Task: estimate the DFT (PBEsol) result for TiRbCs<sub>2</sub>F<sub>6</sub> (space group I4/m, tetragonal).
Answer: DOS within ~0.4 eV of E<sub>F</sub> 0.411 states/eV per atom, spin polarization near the Fermi level 96.71 % and maximum site-projected spin moment 0.755 μB

Task: estimate the DFT (PBEsol) result for CoIr<sub>5</sub> (space group P2/m, monoclinic).
Answer: DOS within ~0.4 eV of E<sub>F</sub> 1.156 states/eV per atom

Task: estimate the HSEsol result for neutral interstitial Au in WAs<sub>2</sub> (space group C2/m, monoclinic) (calculated in a cell of 36 atoms).
Answer: DOS within ~0.4 eV of E<sub>F</sub> 0.269 states/eV per atom

Task: estimate the MVS result for AlRh<sub>4</sub>Ca<sub>2</sub>Si<sub>3</sub> (space group P-4m2, tetragonal).
Answer: DOS within ~0.4 eV of E<sub>F</sub> 0.411 states/eV per atom